First-principles data

With PBE+D3(BJ), we obtain for a sheet of NbSnS2Se2 (space group Cm) (2 layers) a mean distance to the nearest neighbour of 2.528 Å, a height between the outermost atoms of 8.958 Å and a mean spacing of the layers of 5.786 Å. With SevenNet-l3i5 (machine-learned potential), we obtain for neutral In on the Ga site (InGa) (next to 4 P) in In2Ga4P3Sb3 (space group Pmm2) (24-atom simulation cell, with respect to the elemental phases) a formation energy of 0.1 eV. With optB88-vdW, we obtain for a 2D form of 3R-NbS2 (2-layer stack) a density of states within about 0.2 eV of the Fermi level of 0.873 states/eV per atom. With LDA, we obtain for the (0001) facet of CoNi3 (space group P6_3/mmc) (4.0 Å thin film) a net magnetic moment of 0.9 μB per atom. Calculations on a neutral Ba vacancy (VBa) (site 2 of 2) in Ba3ZrSn2O9 (space group P-3m1) (45-atom simulation cell, with respect to the elemental phases) with LDA (remark: doubtful: it includes the strain energy of another functional's geometry) yield a formation energy of 9.4 eV. With r2SCAN, we obtain for the (11-20) surface of MoRu (space group P-6m2) (5.5 Å film) a density of states within about 0.2 eV of the Fermi level of 1.098 states/eV per atom. With optB88-vdW, we obtain for the (100) facet of Ti2Ni2GeSi (space group Pmn2_1) (7.3 Å thin film) (remark: doubtful: it includes the strain energy of another functional's geometry) a surface energy of 2.5 J/m². Calculations on BaMgSi (space group P4/nmm) with PBEsol yield a calculated band gap of 0.0 eV. Calculations on F replacing N (FN) (site 2 of 4) in TaNb6N7 (space group P-6m2) (14.3% F doping) with r2SCAN (remark: doubtful) yield a net spin moment of the cell of 0.116 μB and a largest spin moment on one atom of 0.034 μB. With rev-vdW-DF2, we obtain for neutral O at an interstitial site (O_i) in TiMoTe4 (space group P-6m2) (24 atoms/cell) a largest shift of a host atom of 0.493 Å. With PBE, we obtain for the (110) facet of Si2N2O (space group Cmc2_1) (9.4 Å thin film) a calculated band gap of 3.6 eV. With PBE, we obtain for a film, in (010) orientation, of TaTiSi2 (~10 Å thick, indexed on the ordered crystal's axes) a density of states at the Fermi level of 0.501 states/eV per atom. With r2SCAN+D4, we obtain for a 2D form of γ-GaSe (2-layer stack) a hole mass (harmonic mean over directions) of 2.496 m_e. Calculations on the (100) surface of Ni2GaSb (space group Pmn21) (7.3 Å film) with PBEsol yield a mean distance to the nearest neighbour of 2.401 Å, a distance between the film's outermost nuclei of 6.516 Å and a shortest distance between two atoms of 2.357 Å. Calculations on the (311) facet of γ-Ni (5.2 Å thin film) with PBE yield a work function of 4.2 eV. Measurements on Ni (Fm-3m) find a work function of 5.22 eV. With r2SCAN, we obtain for Sc2AlRu (space group P4/mmm) (remark: doubtful: the cell and its end members may not have kept one structure) an energy of mixing from ScRu and ScAl in the Pm-3m structure of -47.17 meV/atom.